According to r2SCAN+U, Na<sub>2</sub>UTaO<sub>6</sub> (sodium uranium tantalum oxide) (P4mm) has a density of states effective mass for electrons of 5.0 m_0, a N<sub>C</sub> (300 K) of 2.8e+20 per cm³, an energy separation to the next conduction band of the same spin of 0.03 eV, a density-of-states mass m<sub>d</sub>* for holes of 33 m_0, an effective density of states in the valence band at room temperature of 4.7e+21 per cm³ and a separation of the two highest valence bands in the VBM spin channel of 1.05 eV.

At the r2SCAN+rVV10 level, YMnInTe<sub>3</sub> (yttrium manganese indium telluride) (Cmcm) shows a density of states effective mass for electrons of 3.4 m_0, a N<sub>C</sub> (300 K) of 1.6e+20 per cm³, an energy separation to the next conduction band of the same spin of 0.00 eV, a hole effective mass m<sub>h</sub>* of 0.62 m_0, a density-of-states mass m<sub>d</sub>* for holes of 1.1 m_0 and an effective density of states in the valence band at room temperature of 2.8e+19 per cm³.

At the DFT (r2SCAN) level, Hf(SO4)2 (Pnma) shows a density of states effective mass for electrons of 4.5 m_0, a N<sub>C</sub> (300 K) of 2.4e+20 per cm³, an E<sub>CB2</sub> − E<sub>CB1</sub> of 0.00 eV, a hole effective mass m<sub>h</sub>* of 8.2 m_0, a density-of-states mass m<sub>d</sub>* for holes of 10 m_0 and an effective density of states in the valence band at room temperature of 8.2e+20 per cm³.

According to r2SCAN+U, MnSbO<sub>4</sub> (Cmmm) has a density of states effective mass for electrons of 15 m_0, a N<sub>C</sub> (300 K) of 1.4e+21 per cm³, an energy separation to the next conduction band of the same spin of 1.28 eV, a hole effective mass m<sub>h</sub>* of 3.7 m_0, a density-of-states mass m<sub>d</sub>* for holes of 7.1 m_0 and an effective density of states in the valence band at room temperature of 4.8e+20 per cm³.

At the r2SCAN+rVV10 level, RbBeScTe<sub>3</sub> (rubidium beryllium scandium telluride) (Cmcm) shows a density of states effective mass for electrons of 1.1 m_0, a N<sub>C</sub> (300 K) of 2.8e+19 per cm³, an E<sub>CB2</sub> − E<sub>CB1</sub> of 0.13 eV, a hole effective mass m<sub>h</sub>* of 0.37 m_0, a density-of-states mass m<sub>d</sub>* for holes of 0.66 m_0 and an effective density of states in the valence band at room temperature of 1.4e+19 per cm³.

At the DFT (r2SCAN) level, MgAu<sub>2</sub>(SO<sub>4</sub>)<sub>4</sub> (Fdd2) shows a density of states effective mass for electrons of 17 m_0, a N<sub>C</sub> (300 K) of 1.8e+21 per cm³, an E<sub>CB2</sub> − E<sub>CB1</sub> of 0.00 eV, a hole effective mass m<sub>h</sub>* of 12 m_0, a density-of-states mass m<sub>d</sub>* for holes of 7.8 m_0 and an effective density of states in the valence band at room temperature of 5.5e+20 per cm³.

At the DFT (r2SCAN) level, BaReH<sub>9</sub> (barium rhenium hydride) (Cmcm) shows a density of states effective mass for electrons of 1.4 m_0, a N<sub>C</sub> (300 K) of 3.9e+19 per cm³, an E<sub>CB2</sub> − E<sub>CB1</sub> of 0.76 eV, a hole effective mass m<sub>h</sub>* of 1.2 m_0, a density-of-states mass m<sub>d</sub>* for holes of 1.2 m_0 and an effective density of states in the valence band at room temperature of 3.2e+19 per cm³.

At the r2SCAN+U+rVV10 level, Rb3Na3MnBr8 (R-3m) shows a density of states effective mass for electrons of 0.25 m_0, a N<sub>C</sub> (300 K) of 3.1e+18 per cm³, an energy separation to the next conduction band of the same spin of 1.25 eV, an E<sub>CBM</sub>(opposite spin) − E<sub>CBM</sub> of 0.30 eV, a hole effective mass m<sub>h</sub>* of 6.2 m_0 and a density-of-states mass m<sub>d</sub>* for holes of 7.7 m_0.

According to r2SCAN+rVV10, K2FeSe2 (Ibam) has a density of states effective mass for electrons of 4.2 m_0, a N<sub>C</sub> (300 K) of 2.2e+20 per cm³, an energy separation to the next conduction band of the same spin of 0.04 eV, a hole effective mass m<sub>h</sub>* of 21 m_0, a density-of-states mass m<sub>d</sub>* for holes of 16 m_0 and an effective density of states in the valence band at room temperature of 1.6e+21 per cm³.

At the r2SCAN+U level, CoCrF<sub>5</sub> (cobalt chromium fluoride) (Immm) shows a density of states effective mass for electrons of 2.8 m_0, a N<sub>C</sub> (300 K) of 1.2e+20 per cm³, an energy separation to the next conduction band of the same spin of 0.00 eV, a hole effective mass m<sub>h</sub>* of 7.9 m_0, a density-of-states mass m<sub>d</sub>* for holes of 8.9 m_0 and an effective density of states in the valence band at room temperature of 6.7e+20 per cm³.

According to DFT (r2SCAN), ZnTeO<sub>4</sub> (Pnc2) has a density of states effective mass for electrons of 0.28 m_0, a N<sub>C</sub> (300 K) of 3.8e+18 per cm³, an E<sub>CB2</sub> − E<sub>CB1</sub> of 3.70 eV, a hole effective mass m<sub>h</sub>* of 1.6 m_0, a density-of-states mass m<sub>d</sub>* for holes of 3.5 m_0 and an effective density of states in the valence band at room temperature of 1.7e+20 per cm³.

According to DFT (r2SCAN), Ra<sub>3</sub>Co<sub>2</sub>H<sub>12</sub> (radium cobalt hydride) (P-3m1) has a density of states effective mass for electrons of 3.1 m_0, a N<sub>C</sub> (300 K) of 1.3e+20 per cm³, an E<sub>CB2</sub> − E<sub>CB1</sub> of 0.73 eV, a hole effective mass m<sub>h</sub>* of 35 m_0, a density-of-states mass m<sub>d</sub>* for holes of 32 m_0 and an effective density of states in the valence band at room temperature of 4.6e+21 per cm³.

According to DFT (r2SCAN), Li<sub>3</sub>Ba<sub>2</sub>NbN<sub>4</sub> (lithium barium niobium nitride) (C2/c) has a density of states effective mass for electrons of 4.5 m_0, a N<sub>C</sub> (300 K) of 2.4e+20 per cm³, an E<sub>CB2</sub> − E<sub>CB1</sub> of 0.00 eV, a hole effective mass m<sub>h</sub>* of 2.8 m_0, a density-of-states mass m<sub>d</sub>* for holes of 6.8 m_0 and an effective density of states in the valence band at room temperature of 4.4e+20 per cm³.

At the r2SCAN+rVV10 level, C11H7ClO3 (P-1) shows a density of states effective mass for electrons of 6.4 m_0, a N<sub>C</sub> (300 K) of 4.1e+20 per cm³, an E<sub>CB2</sub> − E<sub>CB1</sub> of 0.10 eV, a hole effective mass m<sub>h</sub>* of 7.9 m_0, a density-of-states mass m<sub>d</sub>* for holes of 11 m_0 and an effective density of states in the valence band at room temperature of 9.3e+20 per cm³.

According to r2SCAN+rVV10, NaInTe<sub>2</sub> (sodium indium telluride) (I4/mcm) has a density of states effective mass for electrons of 0.25 m_0, a N<sub>C</sub> (300 K) of 3.1e+18 per cm³, an E<sub>CB2</sub> − E<sub>CB1</sub> of 2.21 eV, a hole effective mass m<sub>h</sub>* of 0.62 m_0, a density-of-states mass m<sub>d</sub>* for holes of 1.7 m_0 and an effective density of states in the valence band at room temperature of 5.7e+19 per cm³.

At the DFT (r2SCAN) level, Na<sub>3</sub>ReF<sub>8</sub> (sodium rhenium fluoride) (I4/mmm) shows a density of states effective mass for electrons of 26 m_0, a N<sub>C</sub> (300 K) of 3.3e+21 per cm³, an energy separation to the next conduction band of the same spin of 0.00 eV, a density-of-states mass m<sub>d</sub>* for holes of 28 m_0, an effective density of states in the valence band at room temperature of 3.8e+21 per cm³ and a separation of the two highest valence bands in the VBM spin channel of 0.00 eV.

At the r2SCAN+rVV10 level, C11H9NO2Se (P-1) shows a density of states effective mass for electrons of 7.7 m_0, a N<sub>C</sub> (300 K) of 5.4e+20 per cm³, an E<sub>CB2</sub> − E<sub>CB1</sub> of 0.04 eV, a hole effective mass m<sub>h</sub>* of 4.7 m_0, a density-of-states mass m<sub>d</sub>* for holes of 7.4 m_0 and an effective density of states in the valence band at room temperature of 5e+20 per cm³.

According to DFT (r2SCAN), BaTcF6 (R-3) has a density of states effective mass for electrons of 9.0 m_0, a N<sub>C</sub> (300 K) of 6.7e+20 per cm³, an energy separation to the next conduction band of the same spin of 0.02 eV, an E<sub>CBM</sub>(opposite spin) − E<sub>CBM</sub> of 1.42 eV, a hole effective mass m<sub>h</sub>* of 17 m_0 and a density-of-states mass m<sub>d</sub>* for holes of 22 m_0.

At the r2SCAN+rVV10 level, RbNa<sub>2</sub>Tl<sub>3</sub>Cl<sub>6</sub> (rubidium sodium thallium chloride) (C2/m) shows a density of states effective mass for electrons of 2.1 m_0, a N<sub>C</sub> (300 K) of 7.7e+19 per cm³, an E<sub>CB2</sub> − E<sub>CB1</sub> of 0.25 eV, a hole effective mass m<sub>h</sub>* of 2.3 m_0, a density-of-states mass m<sub>d</sub>* for holes of 2.4 m_0 and an effective density of states in the valence band at room temperature of 9.4e+19 per cm³.

At the DFT (r2SCAN) level, Li<sub>2</sub>Ta<sub>4</sub>O<sub>11</sub> (lithium tantalum oxide) (R-3c) shows a density of states effective mass for electrons of 3.5 m_0, a N<sub>C</sub> (300 K) of 1.6e+20 per cm³, an E<sub>CB2</sub> − E<sub>CB1</sub> of 0.12 eV, a hole effective mass m<sub>h</sub>* of 2.9 m_0, a density-of-states mass m<sub>d</sub>* for holes of 4.7 m_0 and an effective density of states in the valence band at room temperature of 2.5e+20 per cm³.

According to DFT (r2SCAN), Lu<sub>3</sub>Au<sub>3</sub>Sb<sub>4</sub> (lutetium gold antimonide) (I-43d) has a density of states effective mass for electrons of 0.64 m_0, a N<sub>C</sub> (300 K) of 1.3e+19 per cm³, an E<sub>CB2</sub> − E<sub>CB1</sub> of 0.00 eV, a hole effective mass m<sub>h</sub>* of 0.76 m_0, a density-of-states mass m<sub>d</sub>* for holes of 3.7 m_0 and an effective density of states in the valence band at room temperature of 1.8e+20 per cm³.

At the r2SCAN+U+rVV10 level, MnGa<sub>2</sub>Br<sub>4</sub>Cl<sub>4</sub> (C2/m) shows a density of states effective mass for electrons of 0.59 m_0, a N<sub>C</sub> (300 K) of 1.1e+19 per cm³, an energy separation to the next conduction band of the same spin of 0.44 eV, a hole effective mass m<sub>h</sub>* of 16 m_0, a density-of-states mass m<sub>d</sub>* for holes of 12 m_0 and an effective density of states in the valence band at room temperature of 1.1e+21 per cm³.

According to r2SCAN+rVV10, C<sub>12</sub>H<sub>36</sub>Cl<sub>2</sub>P<sub>4</sub>W (I-42m) has a density of states effective mass for electrons of 3.7 m_0, a N<sub>C</sub> (300 K) of 1.8e+20 per cm³, an energy separation to the next conduction band of the same spin of 0.00 eV, an E<sub>CBM</sub>(opposite spin) − E<sub>CBM</sub> of 1.32 eV, a hole effective mass m<sub>h</sub>* of 21 m_0 and a density-of-states mass m<sub>d</sub>* for holes of 12 m_0.

At the r2SCAN+U level, MgMnSi<sub>2</sub>O<sub>6</sub> (C2/c) shows a density of states effective mass for electrons of 0.44 m_0, a N<sub>C</sub> (300 K) of 7.3e+18 per cm³, an energy separation to the next conduction band of the same spin of 1.56 eV, a hole effective mass m<sub>h</sub>* of 14 m_0, a density-of-states mass m<sub>d</sub>* for holes of 18 m_0 and an effective density of states in the valence band at room temperature of 1.9e+21 per cm³.